{"formula": "MgHg2Se3", "sg": "#44", "xc": "r²SCAN+rVV10", "ρ [g/cm^3]": 6.56, "ΔE vs. competing phases [meV atom⁻¹]": 36, "cohesive energy per atom [eV atom⁻¹]": 2.52}